HSE06 predicts that VCo2Ga3 [P4/mmm, No. 123] has a DOS within ~0.2 eV of EF of 0.274 states/eV per atom. HSE06 gives Li4SO [P4/mmm, No. 123] a computed electronic band gap of 3.80 eV. optB86b-vdW predicts that the (001) surface of YCu4P2 [P42/mnm] (9.4 Å film) has a DOS within ~0.2 eV of EF of 0.356 states/eV per atom. optB88-vdW gives the (110) face of Pd2Cu2Sn [C2/m, No. 12] (10.1 Å thick film) (remark: doubtful: it includes the strain energy of another functional's geometry) an E_surf of 1.38 J m-2. MACE-MPA-0 (machine-learned potential) gives Sc2ZrIn [I-4m2, No. 119] an elastic stiffness coefficient c44 of 56.35 GPa, a polycrystalline Poisson's ratio ν (Hill average) of 0.258, a polycrystalline longitudinal sound velocity of 4.800 km/s, a speed of sound (shear waves, polycrystal) of 2.741 km/s and a Debye characteristic temperature from elastic data of 319.7 K. LDA gives BeRuSi [Fmm2, No. 42] a computed electronic band gap of 0.00 eV. LDA gives the (010) surface of Cu2SiSe3 [Imm2] (11.5 Å film) (remark: doubtful) a work function Φ of 4.61 eV. r2SCAN predicts that the (0001) face of La2Se3 [R-3c, No. 167] (9.8 Å thick film) has an E_surf of 0.28 J m-2. PBEsol gives a neutral Ag vacancy (14-fold site) in SrAg9Zn3 [P-1] (26-atom cell) a DOS within ~0.4 eV of EF of 0.336 states/eV per atom. r2SCAN predicts that Nb_Ti in Cs2Ag2TiS4 [P42/mcm, No. 132] (1 out of 4) has a total magnetic moment per cell of 1 μB and a highest spin moment of any atom of 0.574 μB. r2SCAN predicts that Ca3Y3P3TeS2 [Cm] has a volume per atom of 24.7 Å³/atom. r2SCAN+rVV10 predicts that neutral Ca_Mn in SrCaMnO4 [I4mm, No. 107] (28-atom supercell) has a total magnetic moment per cell of 1 μB and a highest spin moment of any atom of 2.490 μB.